Computed values

formula  case  functional  remark  result
amorphous Ga-Zn oxide (Ga:Zn = 5:1)  Ga atom (neighbours O at 1.79, 1.83, 1.89 and 1.89 Å; nearest metal Ga at 3.00 Å; 4.53 Å from the defect) at an O vacancy with one H 2.2 Å away (charge 0; as H on metal; the missing O was bonded to 2 Ga and 1 Zn; the metals nearest to the vacant site are Ga at 1.8 Å, Ga at 2.0 Å, Zn at 2.4 Å, Ga at 3.1 Å and Ga at 3.1 Å)  LAK on r²SCAN geometries  a learned potential made the glass; this form is never the stable one in HSE06  s-projected atomic spin population (PAW sphere) 0.003 electrons; p component of the local spin magnetization in the PAW sphere 0.004 electrons; local d spin magnetization in the PAW sphere 0.001 electrons
N(CH3)2 dissociation step Mo((CH3)3CN)2(N(CH3)2)2* → Mo((CH3)3CN)2(N(CH3)2)* + N(CH3)2* on Mo(110), CH3 precoverage 5.7 nm⁻²  periodic surface cell of 1.75 square nanometres  harmonic transition-state theory on RPBE//rev-vdW-DF2  the saddle has no imaginary mode on a rigid slab; getting through the layer probably has a higher barrier; may be too fast, as any rise to the separated fragments isn't counted; the reactant is unbound in this method, so this means little  log10 of the forward rate constant in s⁻¹ at 200 °C -40.1; log10 of the forward rate constant in s⁻¹ at 300 °C -32.2; log10 of the forward rate constant in s⁻¹ at 400 °C -26.6